First-principles data

| crystal | symmetry | system | theory | remark | result | measured |
|---|---|---|---|---|---|---|
| Ir5Ta4P5 | I-4 | - | r2SCAN | - | volume 17.9 Å³/atom | - |
| SnMg2Rh2 | P-3m1 | - | r2SCAN | - | formation energy -0.46 eV/atom | - |
| Cu5Hg | P-62m | - | HSE06 | - | formation energy 0.04 eV/atom | - |
| Ti4Ta3 | I4/mmm | - | MACE-MPA-0 (machine-learned potential) | doubtful: it relaxed to a cell whose proportions differ from the given one's by over 8% | formation energy 0.09 eV/atom | - |
| CdSiAs2 | Amm2 | - | MS-B86bl | - | density of states within about 0.4 eV of the Fermi level 0.239 states/eV per atom | - |
| Cu2PtSc | P4/mmm | - | r2SCAN-L | - | calculated band gap 0.00 eV | - |
| PtFeBa2O6 | Fm-3m | +1.6% (110) biaxial strain | MACE-MPA-0 (machine-learned potential) | - | volume 13.7 Å³/atom | - |
| Ni4Ti3Ge2Si2 | Immm | - | AM05 | - | density of states within about 0.4 eV of the Fermi level 0.566 states/eV per atom | - |
| hexagonal BaF2 | - | at p = 8 GPa | TPSSh | - | calculated band gap 7.07 eV | BaF2 (phase not stated) at ambient pressure: band gap 10.75 eV (4.2 K, direct, from n = 1, 2 exciton series extrapolation, exciton series in ε2) |
| Zr3N | P6322 | - | PBEsol | - | formation energy -1.05 eV/atom | - |
| RhIrBaO6 | P312 | at p = 4 GPa | HSE06 | doubtful | calculated band gap 0.27 eV | - |
| SmKTe2 | R-3m | - | MACE-MPA-0 (machine-learned potential) | - | formation energy -1.44 eV/atom | - |